DFT results

[r2SCAN+rVV10] hydrogenated amorphous silicon carbide (SiC:H) with 42% H (modelled as Si40C44H60), one CO2 molecule, at one cell's lowest site, centred 2.25 Å from the nearest atom of the undisturbed glass, closest contact O to H 2.35 Å, at rest (remark: the glass is a bond-switching model; for the intact gas, which may also react with the glass): total Bader charge of the molecule = -0.06 e, longest molecular bond length = 1.170 angstrom, maximum atomic displacement of the glass = 0.12 angstrom, strain energy E_strain of the host glass = 0.06 eV
[r2SCAN+rVV10] clean Mo(110), reaction [S]* + Mo(CO)6 → [S]Mo(CO)5* + CO at a full inhibitor layer of benzenethiol (bound by PhSH → C6H5* + S* + ½ H2; 2.0 per nm²), 1.54 nm² supercell (remark: an unconfirmed saddle): q_Bader of the reacting S atom at the transition state = -0.86 e, q_Bader of the reacting Mo atom at the transition state = 1.39 e, q_Bader of the reacting C atom at the transition state = 0.04 e
[ωB97X-D3(BJ)] product complex of the gas-phase reaction Al(CH3CH(CH3)O)(CH3)2 + Si(OCH3)(OSiH3)3 → Al(CH3O)(CH3)2 + Si(OSiH3)3(OCH(CH3)2), singlet; second reactant: a molecular model of a methoxy group; surface modeled: silica: distance between the Si and O atoms that become bonded in the reaction = 1.68 angstrom, MBO(Si–O) for the bond formed during the reaction = 0.93
[HSE06-D3(BJ)//r2SCAN+rVV10] amorphous Si3N4 bearing 4.3 fluorine atoms and 4.3 NH groups per square nanometer, full inhibitor layer of aniline (bound by aniline → C6H6N* + H*, opening a bond of the surface), grafting density 3.4 molecules/nm², 1.16 nm² simulation cell (remark: r2SCAN+rVV10 missed its lab check on layers' densities and losses; one patch of a glass that a learned potential made; the slab has a lower form; this layer may not form): average ΔE of reaction per molecule = -1.26 eV, reaction energy for refilling the vacancy left by the most weakly bound molecule = -0.92 eV
[DFT (PBEsol)] Ba-substituted polar orthorhombic ZrO2 with Ba on 3.12% of cation sites and 1.56% of the O sites vacant to compensate it, single-domain (111) epitaxial film at +3% in-plane biaxial strain, single Zr31BaO63 SQS, 1 ∥ long axis, 3 ∥ polarization defined relative to the fluorite phase (remark: not checked against measurements): effective piezoelectric coefficient d33,f of a clamped film along the film normal = 0.93 pm/V
[hybrid DFT (HSE06)] polar orthorhombic (space group No. 29) ZrO2 co-substituted with Y (6.25% of cation sites) and Si (3.12% of cation sites) plus compensating O-site vacancies (1.56% of O sites), zero stress, single Zr29Y2SiO63 SQS, single domain, axis 1 ∥ long axis, axis 3 ∥ P (fluorite reference) (remark: not checked against measurements): elastic stiffness coefficient c11 (Voigt notation) = 310 GPa, elastic stiffness coefficient c22 (Voigt notation) = 371 GPa, elastic stiffness coefficient c33 (Voigt notation) = 379 GPa, elastic stiffness coefficient c23 (Voigt notation) = 124 GPa, elastic stiffness coefficient c13 (Voigt notation) = 100 GPa, elastic stiffness coefficient c12 (Voigt notation) = 120 GPa
[r2SCAN ΔSCF on HSE06 geometries] Al2O3 on (0001) Al0.25Ga0.75N, Al atom (bonded to 4 O at 1.74 to 1.79 Å; 2.2 Å from the defect's centre; 4.8 Å into the amorphous Al2O3 from the interface at the Ga face (0001) of Al0.25Ga0.75N) at an O vacancy (charge +2; 3.9 Å into the amorphous Al2O3 from the interface at the N face (000-1) of Al0.25Ga0.75N) in a stack (remark: atoms' shifts narrowly missed their lab check; one small model of the interface; the glass has partly ordered; includes a wider rearrangement of the stack; atoms move off their sites; the frozen core made Al's shifts 12% off in test molecules; includes this model's interface dipole): Al 2p core-level shift relative to the mean binding energy inside defect-free Al0.25Ga0.75N = 1.75 eV
[PBEsol ΔSCF on r2SCAN+rVV10 geometries] surface-fluorinated (-111)-oriented monoclinic HfO2 (fluorine areal density 18.3 nm⁻²), surface F atom (bonded to 2 Hf; 1.1 Å below the adsorbate-free surface's top heavy atom; one of 2 alike) beside intact adsorbed aniline, adsorbed at an areal density of 0.76/nm² (remark: its lab check passed, but had no case like this; the surface is metastable, as it has a lower form; a bond of the surface opens): E_B(F 1s) (adsorbate-free surface E_vac = 0, calibrated to one experimental line) = 692.77 eV
[ωB97M-V/C-PCM//B3LYP-D4] wet-etch step in which aqueous H2O2 breaks the Al-O bond of the Al2O3 cluster model AlF2(H2O)-OAl(OH)2(H2O) while keeping its own O-O bond, with 3 extra explicit water molecules and 1 M etchant, route where the new group first attaches to the metal (remark: this method missed its lab check; includes the metal's uptake of water; the metal may hold too few waters; forms with a further bridge, which can be much lower, were left out): ΔG_PC relative to isolated reactants (T = 25 °C) = 1.4 kJ mol⁻¹
[RPBE on rescaled r2SCAN geometries] orthorhombic PtSi (space group Pnma, #62), free-standing (100) slab, 1.12 nm thick,, 16-atomic-layer slab, both surfaces Si-terminated, unrelaxed spacing of 0.96 Å to the subsurface Pt layer, T = 300 K, transport along [001] (remark: not checked against measurements): G_ball/W (ΔE_F = -0.2 eV) = 4.09 G₀/nm, G_ball/W (ΔE_F = -0.1 eV) = 3.54 G₀/nm, G_ball/W (ΔE_F = +0.1 eV) = 4.47 G₀/nm, G_ball/W (ΔE_F = +0.2 eV) = 6.41 G₀/nm
[DFT (r2SCAN)] amorphous InGaZnO4, In atom (bonded to 6 O; 3.03 Å from the defect) at interstitial H (charge +1; as a hydroxyl; nearest metals In at 2.4 Å, In at 2.6 Å, Ga at 2.9 Å, In at 3.0 Å and Ga at 3.1 Å) (remark: such values missed their lab check, which had only other elements; a learned potential made the glass): ¹¹⁵In C_Q = 95 MHz, asymmetry parameter η of the electric field gradient tensor = 0.53
[PBEsol on HSE06 geometries] c-Si, Re substitutional (Re_Si), charge 0, spin 1/2, about D2d symmetry, nucleus: Re with 4 Si at 2.37 Å, part of the defect and with the most spin (remark: transition-metal guests' couplings missed their lab check; another electronic state than HSE06's; not a gapped ground state in this method; the orbital term is left out, and may be large): isotropic ¹⁸⁷Re hyperfine coupling a = -6.02 MHz, axial ¹⁸⁷Re hyperfine coupling b (A∥ = a + 2b) = 1.00 MHz
[a collision-limit estimate on ωB97M(2)//PBE0-D3(BJ)] gas-phase reaction PPhCl2 → PCl2 + Ph (remark: not checked against measurements): upper limit of log10 k∞ (k∞ in s⁻¹) at 200 °C = -18.5, upper limit of log10 k∞ (k∞ in s⁻¹) at 300 °C = -11.9, upper limit of log10 k∞ (k∞ in s⁻¹) at 400 °C = -7.2
[B3LYP-D4/C-PCM] first transition state (TS1) along the pathway by which HF breaks the Si–O bond of Si(OSiH3)(OH)2-OSiH3 (a cluster representing SiO2) in water, 1 further explicit water, etchant at 1 mol/L, associative path; at this point: Si-F forms and 2 H transfers: Si(central)–O(leaving) bond length = 1.691 angstrom, absolute value of the imaginary frequency = 215 1/cm, forming Si–F bond distance = 2.052 angstrom, angle between the forming bond and the leaving-group bond = 179 deg
[scalar-relativistic r2SCAN] isolated Cl⁰–Co⁰ atom pair, putative electronic ground state: relative energy E_rel of the second-lowest vs. the lowest electronic configuration found at 0.3 Å = 0.31 eV, relative energy E_rel of the second-lowest vs. the lowest electronic configuration found at 0.9 Å = 0.78 eV, relative energy E_rel of the second-lowest vs. the lowest electronic configuration found at 1 Å = 0.28 eV, relative energy E_rel of the second-lowest vs. the lowest electronic configuration found at 1.1 Å = 0.77 eV, relative energy E_rel of the second-lowest vs. the lowest electronic configuration found at 1.2 Å = 1 eV, relative energy E_rel of the second-lowest vs. the lowest electronic configuration found at 1.3 Å = 0.54 eV
[r2SCAN+rVV10 on r2SCAN geometries] an extra Ru atom in organosilicate glass (SiCOH) with two methyl groups to three Si, charge +1, Fermi level at mid-gap, mean over cells' lowest sites (remark: not checked against measurements; the glass is a bond-switching model): solution energy with bulk ruthenium as the reference state = 4.89 eV, solution energy relative to a free ruthenium atom = -1.78 eV
[PBE0-D3(BJ)/SMD//B3LYP-D4] HF-mediated In–O bond scission in the In2O3 model cluster In(OH)F(H2O)-OIn(OH)2(H2O) in water, with 3 extra explicit water molecules and 1 M etchant, route where the new group first attaches to the metal (remark: this method missed its lab check; the change with temperature is unreliable; the metal has fewer neighbors than in many solids, so may react far more easily than its film; the metal may hold too few waters; ωB97M-V's barriers on metals are below measured ones; forms with a further bridge, which can be much lower, were left out): base-10 logarithm of the per-bond Eyring rate in s⁻¹ at 80 °C and an etchant concentration of 1 mol L⁻¹ = 7.2
[harmonic transition-state theory on optB88-vdW//rev-vdW-DF2] reaction SiC* → C* + Si* on Co/Si-terminated CoSi(100) (remark: the same calculation in rev-vdW-DF2 missed its lab check on barriers): base-10 logarithm of the forward reaction rate constant in s⁻¹ at 200 °C = 2.2, base-10 logarithm of the forward reaction rate constant in s⁻¹ at 300 °C = 4.1, base-10 logarithm of the forward reaction rate constant in s⁻¹ at 400 °C = 5.3
[transition-state theory on optB88-vdW//r2SCAN+rVV10] fully H-covered 4H-SiC(0001) with one adatom on each top Si site, reaction Si-H* + MoOCl4 → Si-Cl* + MoHOCl3, lateral cell area 0.98 nm², under 10 Pa of gas (remark: r2SCAN+rVV10 missed its lab check on sticking probabilities; on the hexagonally stacked one of this polytype's two terraces; with estimated vibrations): base-10 logarithm of the reverse rate coefficient in s⁻¹ at 250 °C = -7.2, log10 of the probability of reaction per gas-surface collision at 250 °C = -17.6
[PBE0-D3(BJ)//ωB97X-D3(BJ)] gaseous MoCl3(PMe3)2⁺, triplet, cation of: trichlorobis(trimethylphosphine)molybdenum (remark: the singlet is spin-contaminated, so the true gap is probably about twice this): ΔE_elec(singlet − triplet) = 0.35 eV
[RPBE ΔSCF on r2SCAN+rVV10 geometries] gaseous tris(dimethylamido)indium (In(NMe2)3), In atom (bonded to 3 N), isolated molecule (remark: its lab check passed, but lacked some of these elements): BE(In 3d5/2) − BE(In 3d5/2, In bonded to 3 C in gaseous InMe3) = -0.39 eV
[r2SCAN with semicore states] amorphous indium gallium zinc oxide with an atomic ratio of In:Ga:Zn = 4:2:3, O atom (bonded to 1 In, 1 Ga and 2 Zn at 1.84 to 2.49 Å), quenched sample no. 1, free of defects (remark: such values missed their lab check; a learned potential made the glass; the sign means little, as η is near 1): ¹⁷O C_Q = 2.81 MHz
[PBEsol ΔSCF on r2SCAN+rVV10 geometries] α-cristobalite SiO2(101) with 4.9 single silanols per nm², N atom (in C6H18N3Si; bonded to 2 C and Si; one of 2 alike) of the adsorbed product of the step O-H* + SiH(NMe2)3 → O-Si(NMe2)3* + H2, coverage 0.61 per nm² (remark: its lab check passed, but had no case like this; the product may have lower forms): E_B(N 1s) (adsorbate-free surface E_vac = 0, calibrated to one experimental line) = 404.12 eV
[r2SCAN+rVV10] Ag_6 adsorbed on F-for-N substituted TiN(111) (the next N layer fully replaced by F), minimum-energy configuration found, non-reacted with the surface (remark: this method missed its lab check; a larger cell may hold a lower, longer shape; an idealized termination): binding energy per atom relative to isolated adatoms (positive = bound) = 1.53 eV, E_(N−1) + E_1 − E_N (adsorbed clusters and isolated adatom) = 2.42 eV, energy per atom relative to the bulk metal = 1.43 eV, average binding energy per atom of the supported cluster, free-atom reference (positive = bound) = 1.74 eV, fragmentation energy into adsorbed clusters of 4 and 2 atoms = 2.55 eV, fragmentation energy into adsorbed clusters of 3 and 3 atoms = 3.02 eV